{"compound": "an O vacancy with added F near the interface of monoclinic HfO2(001) on amorphous SiO2", "system": "0.7 Å into the monoclinic HfO2 from interface 1", "method": "HSE06", "remark": "one site in one model; not checked against measurements", "binding energy (positive if bound) relative to interstitial F 3.4 Å into the monoclinic HfO2 (Fermi level at the VBM of monoclinic HfO2) [eV]": 3.52, "binding energy (positive if bound) relative to interstitial F 3.4 Å into the monoclinic HfO2 (Fermi level at mid-gap of monoclinic HfO2) [eV]": 3.52}